- Ga2AlSb3 (P1), Ge substituting for Ga (site 2 of 4), 1 in 8: PBE lattice parameter a 4.427 Å, b-axis lattice constant 7.655 Å, c 11.65 Å, average distance from the impurity site to the 4 nearest atoms 2.747 Å, change in average atomic volume 1.199 %
- rhombohedral GaAl<sub>5</sub>N<sub>6</sub> (No. 146), Pb-on-Ga substitution (Pb<sub>Ga</sub>), 1 in every 4 substituted: PBE calculated largest spacing between adjacent energy levels near the Fermi level 1.975 eV, calculated HOMO-LUMO gap 0.061 eV
- CoFe, (001) film, about 8 Å thick ({110} on the underlying cubic axes), with Ru for the outermost Fe: AM05 net spin moment 0.9 Bohr magnetons per atom
- orthorhombic In<sub>2</sub>AlSb<sub>2</sub>As (No. 44), (100) surface plane, 4.4 Å thick film: HSE06 ionization energy 5.4 eV
- orthorhombic PdSeS (No. 19), (010) surface plane, 11.5 Å thick film: PBE vacuum work function 4.6 eV
- orthorhombic ordered WS<sub>1.5</sub>Se<sub>0.5</sub> (No. 25): PBE+D3(BJ) lattice parameter a 3.185 Å, b-axis lattice constant 12.33 Å, c 5.512 Å
- tetragonal In<sub>3</sub>As<sub>2</sub>Sb (No. 119): PBE0 calculated largest spacing between adjacent energy levels near the Fermi level 1.014 eV, calculated HOMO-LUMO gap 1.014 eV
- AgF2 (P21/c): PBE+D4 electronic density of states near the Fermi level (within about 0.2 eV) 0.522 states/eV per atom
- trigonal CoNiCu<sub>2</sub>Al<sub>6</sub> (No. 156), (11-20) surface plane, 6.1 Å thick film: PBEsol vacuum work function 4.7 eV
- alpha-Ta<sub>2</sub>C (No. 164), neutral Ta-site vacancy (V<sub>Ta</sub>), 27-atom supercell, C-rich conditions: PBEsol (remark: doubtful) formation enthalpy 4.5 eV
- Sn2GeSSe5 (Cm), sheet, 3 layers: PBEsol+D3(BJ) (remark: doubtful) ionization energy 5.8 eV
- triclinic In<sub>4</sub>Ga<sub>3</sub>As<sub>7</sub> (No. 1): HSE06 calculated largest spacing between adjacent energy levels near the Fermi level 0.736 eV, calculated HOMO-LUMO gap 0.736 eV